Simulation summary

Task: estimate the r²SCAN result for La2Ru3Al in P63/mmc.
Answer: La 5d projected DOS at the Fermi level (states/eV per La atom) 0.53, La 4f projected DOS at the Fermi level (states/eV per La atom) 0.076, Ru 4d projected DOS at the Fermi level (states/eV per Ru atom) 0.75 and Al 3p projected DOS at the Fermi level (states/eV per Al atom) 0.38

Task: estimate the r²SCAN result for Ba2IrPt3Ge4 in P-4m2.
Answer: Ba 5d projected DOS at the Fermi level (states/eV per Ba atom) 0.44, Ir 5d projected DOS at the Fermi level (states/eV per Ir atom) 0.85, Pt 5d projected DOS at the Fermi level (states/eV per Pt atom) 0.31, Ge 4s projected DOS at the Fermi level (states/eV per Ge atom) 0.033 and Ge 4p projected DOS at the Fermi level (states/eV per Ge atom) 0.44